Simulation summary

free-standing (001) slab of monoclinic (P21/c) HfO2 with 6 cation layers, 2×1 cell, bare, doped with 2 Y for Hf and 1 O vacancy per 53 Å² cell, dopants in the second cation layer | r2SCAN+rVV10 (remark: this method missed its lab check; includes a move of the O vacancy to the surface; the doped film is only metastable with the dopants in the middle) | segregation energy of Y dopants from mid-film sites (negative if energetically favourable): -0.469 eV per Y
vacuum-separated Hf0.5Zr0.5O2 (100) slab containing 6 cation planes and constructed from the non-centrosymmetric orthorhombic structure (space group Pca2_1), polar axis c, Hf and Zr in alternate planes, 1×2 cell, bare, doped with 2 Y for Hf and 1 O vacancy per 51 Å² cell, dopants in the outermost cation layer at the face with the lower vacuum level before doping | PBEsol on r2SCAN+rVV10 geometries (remark: the same calculation in r2SCAN+rVV10 missed its lab check; the doped film is only metastable; the doped film is only metastable with the dopants in the middle) | segregation energy of Y dopants from mid-film sites (negative if energetically favourable): -0.434 eV per Y